Calculated properties

Crystal  Symmetry  Functional  Theoretical electronic band gap [eV]
Tl3Sr2YO8  P2_1/m, #11  HSE06  2.09